V2FeCoIr2Al2 (P-4m2, No. 115) | r2SCAN | n(V 3d) per atom summed over filled states: 3.8 | centre of gravity of the occupied V 3d states with respect to the Fermi energy: -2.77 eV | n(Fe 3d) per atom summed over filled states: 6.8 | centre of gravity of the occupied Fe 3d states with respect to the Fermi energy: -2.41 eV | n(Co 3d) per atom summed over filled states: 7.8 | centre of gravity of the occupied Co 3d states with respect to the Fermi energy: -2.56 eV
CoSb2O6 (P-31m, No. 162) | r²SCAN+U | n(O 2p) per atom summed over filled states: 5.1 | mean energy of the filled oxygen 2p states measured from the valence band edge: -2.80 eV
Na2LiNpCl8 (P2/m, No. 10) | r²SCAN+U | n(Np 6d) per atom summed over filled states: 2.4 | n(Np 5f) per atom summed over filled states: 3.7 | mean energy of the filled neptunium 5f states measured from the valence band edge: -2.02 eV | n(Cl 3p) per atom summed over filled states: 5.4 | mean energy of the filled chlorine 3p states measured from the valence band edge: -1.91 eV
CsRb2NpBr6 (P21/c) | r²SCAN+U | n(Cs 5p) per atom summed over filled states: 6.0 | mean energy of the filled cesium 5p states measured from the valence band edge: -7.99 eV | n(Rb 4p) per atom summed over filled states: 6.0 | mean energy of the filled rubidium 4p states measured from the valence band edge: -10.61 eV | n(Np 6d) per atom summed over filled states: 1.7 | n(Np 5f) per atom summed over filled states: 4.2
TbMoO4F (P21/c) | r2SCAN | n(Tb 5d) per atom summed over filled states: 1.1 | mean energy of the filled terbium 5d states measured from the valence band edge: -2.93 eV | n(Mo 4d) per atom summed over filled states: 3.4 | mean energy of the filled molybdenum 4d states measured from the valence band edge: -3.62 eV | n(O 2p) per atom summed over filled states: 4.7 | mean energy of the filled oxygen 2p states measured from the valence band edge: -1.89 eV
La4Pd12As (Im-3m, No. 229) | r2SCAN | n(La 5d) per atom summed over filled states: 2.0 | centre of gravity of the occupied La 5d states with respect to the Fermi energy: -3.37 eV | n(La 4f) per atom summed over filled states: 0.2 | centre of gravity of the occupied La 4f states with respect to the Fermi energy: -2.89 eV | n(Pd 4d) per atom summed over filled states: 9.3 | centre of gravity of the occupied Pd 4d states with respect to the Fermi energy: -3.30 eV
La2Ti2SiO9 (C2/m, No. 12) | r2SCAN | n(Si 3p) per atom summed over filled states: 0.8 | mean energy of the filled silicon 3p states measured from the valence band edge: -3.88 eV | n(O 2p) per atom summed over filled states: 4.9 | mean energy of the filled oxygen 2p states measured from the valence band edge: -2.02 eV
Rb3TaPo2S2 (Fmm2, No. 42) | r²SCAN+rVV10 | n(Rb 4p) per atom summed over filled states: 6.0 | mean energy of the filled rubidium 4p states measured from the valence band edge: -10.94 eV | n(Ta 5d) per atom summed over filled states: 3.6 | n(Po 6p) per atom summed over filled states: 4.8 | mean energy of the filled polonium 6p states measured from the valence band edge: -1.13 eV | n(S 3p) per atom summed over filled states: 4.8
La2FeSn4 (Amm2, No. 38) | r2SCAN | n(La 5d) per atom summed over filled states: 2.2 | centre of gravity of the occupied La 5d states with respect to the Fermi energy: -2.13 eV | n(La 4f) per atom summed over filled states: 0.1 | centre of gravity of the occupied La 4f states with respect to the Fermi energy: -1.38 eV | n(Fe 3d) per atom summed over filled states: 6.7 | centre of gravity of the occupied Fe 3d states with respect to the Fermi energy: -2.80 eV
AlSnAsO6 (P-31c, No. 163) | r2SCAN | n(As 4s) per atom summed over filled states: 0.6 | mean energy of the filled arsenic 4s states measured from the valence band edge: -9.48 eV | n(As 4p) per atom summed over filled states: 1.2 | mean energy of the filled arsenic 4p states measured from the valence band edge: -5.48 eV | n(O 2p) per atom summed over filled states: 5.0 | mean energy of the filled oxygen 2p states measured from the valence band edge: -2.78 eV
SmPtGe (Pnma) | r2SCAN | n(Ge 4p) per atom summed over filled states: 3.0 | centre of gravity of the occupied Ge 4p states with respect to the Fermi energy: -3.06 eV
Ti4BBi2 (I4/m, No. 87) | r2SCAN | n(Bi 6p) per atom summed over filled states: 3.7 | centre of gravity of the occupied Bi 6p states with respect to the Fermi energy: -3.03 eV
TaMnGe (P-62m, No. 189) | r2SCAN | n(Ge 4p) per atom summed over filled states: 3.2 | centre of gravity of the occupied Ge 4p states with respect to the Fermi energy: -4.09 eV
SrSnGeBr6 (P42nm, No. 102) | r²SCAN+rVV10 | n(Br 4p) per atom summed over filled states: 5.5 | mean energy of the filled bromine 4p states measured from the valence band edge: -2.60 eV
CuCo2O4 (I41/amd, No. 141) | r²SCAN+U | n(Cu 3d) per atom summed over filled states: 9.2 | mean energy of the filled copper 3d states measured from the valence band edge: -3.49 eV | n(Co 3d) per atom summed over filled states: 7.2 | mean energy of the filled cobalt 3d states measured from the valence band edge: -2.09 eV | n(O 2p) per atom summed over filled states: 5.0 | mean energy of the filled oxygen 2p states measured from the valence band edge: -3.68 eV
Hf4C2Se (R-3m, No. 166) | r2SCAN | n(Hf 5d) per atom summed over filled states: 2.9 | centre of gravity of the occupied Hf 5d states with respect to the Fermi energy: -3.22 eV | n(C 2p) per atom summed over filled states: 3.4 | centre of gravity of the occupied C 2p states with respect to the Fermi energy: -3.85 eV | n(Se 4p) per atom summed over filled states: 4.6 | centre of gravity of the occupied Se 4p states with respect to the Fermi energy: -5.04 eV
Zr10GeSb6 (P-31m, No. 162) | r2SCAN | n(Sb 5s) per atom summed over filled states: 1.5 | centre of gravity of the occupied Sb 5s states with respect to the Fermi energy: -10.50 eV | n(Sb 5p) per atom summed over filled states: 3.5 | centre of gravity of the occupied Sb 5p states with respect to the Fermi energy: -3.91 eV
HfRhSn (P-62m) | r2SCAN | n(Hf 5d) per atom summed over filled states: 2.9 | centre of gravity of the occupied Hf 5d states with respect to the Fermi energy: -2.97 eV | n(Rh 4d) per atom summed over filled states: 8.4 | centre of gravity of the occupied Rh 4d states with respect to the Fermi energy: -3.24 eV | n(Sn 5s) per atom summed over filled states: 1.3 | centre of gravity of the occupied Sn 5s states with respect to the Fermi energy: -8.75 eV
Hf2ZrS6 (C2/m, No. 12) | r²SCAN+rVV10 | n(Hf 5d) per atom summed over filled states: 2.6 | n(Zr 4d) per atom summed over filled states: 2.6 | n(S 3p) per atom summed over filled states: 4.6 | mean energy of the filled sulfur 3p states measured from the valence band edge: -2.37 eV
Gd3In5O12 (Ia-3d) | r2SCAN | n(Gd 5d) per atom summed over filled states: 1.1 | mean energy of the filled gadolinium 5d states measured from the valence band edge: -2.45 eV | n(Gd 4f) per atom summed over filled states: 7.1 | mean energy of the filled gadolinium 4f states measured from the valence band edge: -2.60 eV | n(In 5s) per atom summed over filled states: 0.6 | mean energy of the filled indium 5s states measured from the valence band edge: -4.49 eV
HfAuGa (P-6m2) | r2SCAN | n(Ga 4p) per atom summed over filled states: 2.6 | centre of gravity of the occupied Ga 4p states with respect to the Fermi energy: -3.60 eV
V4SiTe8 (F-43m) | r²SCAN+rVV10 | n(V 3d) per atom summed over filled states: 3.9 | centre of gravity of the occupied V 3d states with respect to the Fermi energy: -1.65 eV | n(Si 3p) per atom summed over filled states: 2.5 | n(Te 5s) per atom summed over filled states: 1.8 | centre of gravity of the occupied Te 5s states with respect to the Fermi energy: -11.46 eV | n(Te 5p) per atom summed over filled states: 4.4
NaTl2InF6 (Fm-3m, No. 225) | r2SCAN | n(In 5p) per atom summed over filled states: 0.6 | mean energy of the filled indium 5p states measured from the valence band edge: -3.39 eV | n(F 2p) per atom summed over filled states: 5.7 | mean energy of the filled fluorine 2p states measured from the valence band edge: -2.07 eV
C4H12N2O13Sr2 (P-1) | r²SCAN+rVV10 | n(H 1s) per atom summed over filled states: 0.5 | mean energy of the filled hydrogen 1s states measured from the valence band edge: -5.02 eV
TiRuSb (Pnma, No. 62) | r2SCAN | n(Sb 5p) per atom summed over filled states: 3.5 | centre of gravity of the occupied Sb 5p states with respect to the Fermi energy: -4.37 eV
HfPdAu (I4mm) | r2SCAN | n(Hf 5d) per atom summed over filled states: 3.0 | centre of gravity of the occupied Hf 5d states with respect to the Fermi energy: -3.07 eV | n(Pd 4d) per atom summed over filled states: 9.2 | centre of gravity of the occupied Pd 4d states with respect to the Fermi energy: -3.42 eV | n(Au 5d) per atom summed over filled states: 9.5 | centre of gravity of the occupied Au 5d states with respect to the Fermi energy: -5.40 eV
TlInSnBr6 (P312, No. 149) | r²SCAN+rVV10 | n(Sn 5s) per atom summed over filled states: 2.0 | mean energy of the filled tin 5s states measured from the valence band edge: -4.78 eV | n(Sn 5p) per atom summed over filled states: 1.4 | n(Br 4p) per atom summed over filled states: 5.3 | mean energy of the filled bromine 4p states measured from the valence band edge: -2.24 eV
Hf4MnBi2 (I4/mcm, No. 140) | r2SCAN | n(Bi 6p) per atom summed over filled states: 3.6 | centre of gravity of the occupied Bi 6p states with respect to the Fermi energy: -2.96 eV
CrNiIr2 (Pmmm, No. 47) | r2SCAN | n(Cr 3d) per atom summed over filled states: 5.0 | centre of gravity of the occupied Cr 3d states with respect to the Fermi energy: -2.33 eV | n(Ni 3d) per atom summed over filled states: 8.7 | centre of gravity of the occupied Ni 3d states with respect to the Fermi energy: -2.17 eV | n(Ir 5d) per atom summed over filled states: 7.9 | centre of gravity of the occupied Ir 5d states with respect to the Fermi energy: -3.47 eV
Li2AgPuBr8 (P-1, No. 2) | r²SCAN+U | n(Ag 4d) per atom summed over filled states: 9.7 | mean energy of the filled silver 4d states measured from the valence band edge: -3.40 eV | n(Pu 6d) per atom summed over filled states: 2.3 | n(Pu 5f) per atom summed over filled states: 4.9 | mean energy of the filled plutonium 5f states measured from the valence band edge: -2.59 eV | n(Br 4p) per atom summed over filled states: 5.4
BaAg3Ge (I4mm) | r2SCAN | n(Ba 5p) per atom summed over filled states: 6.0 | centre of gravity of the occupied Ba 5p states with respect to the Fermi energy: -13.80 eV | n(Ag 4d) per atom summed over filled states: 9.8 | centre of gravity of the occupied Ag 4d states with respect to the Fermi energy: -4.85 eV | n(Ge 4s) per atom summed over filled states: 1.7 | centre of gravity of the occupied Ge 4s states with respect to the Fermi energy: -8.43 eV
V2Ga (Pnma) | r2SCAN | n(V 3d) per atom summed over filled states: 3.9 | centre of gravity of the occupied V 3d states with respect to the Fermi energy: -1.55 eV | n(Ga 4s) per atom summed over filled states: 1.2 | centre of gravity of the occupied Ga 4s states with respect to the Fermi energy: -7.11 eV | n(Ga 4p) per atom summed over filled states: 2.6 | centre of gravity of the occupied Ga 4p states with respect to the Fermi energy: -2.90 eV